First-principles data

[r2SCAN meta-GGA] WTiSn2S8 in C2/m, neutral Sn vacancy, 24-atom cell: density of states within about 0.4 eV of the Fermi level = 0.362 states/eV per atom
[TM] KTlTe5 in Cm, neutral Te interstitial, 28-atom cell, from the pure elements (remark: doubtful: it includes the strain energy of another functional's geometry): formation energy = 1.11 eV
[DFT (PBEsol)] SrRu2Ge2 in Fddd, #70: density of states within about 0.2 eV of the Fermi level = 0.263 states/eV per atom
[DFT (PBEsol)] Pb4CdS3Se2 in I4mm, #107: shear modulus (Hill average) = 26.88 GPa, Young's modulus (Hill average) = 69.64 GPa, elastic constant C11 = 93.54 GPa, elastic constant C12 = 56.02 GPa, elastic constant C13 = 19.61 GPa, elastic constant C33 = 132.9 GPa
[r2SCAN meta-GGA] Al4NP3 in Amm2, #38, V(P)⁰ defect (site 1 of 2), 32-site supercell: mean outward shift of the defect site's first shell of neighbours = -0.086 Å, largest shift of a host atom = 0.356 Å
[DFT (PBEsol)] A15 Mo3Pt in Pm-3n, #223, Cu(Pt) defect, 1/8 substitution: substitution energy = 0.90 eV
[HSE06 hybrid DFT] SrTiF6 (strontium hexafluorotitanate) in R-3m, #166: volume = 13.2 Å³/atom
[mBEEF] CaPt2In(10-10) slab in P63/mmc, #194, thickness t = 3.9 Å: computed band gap = 0.00 eV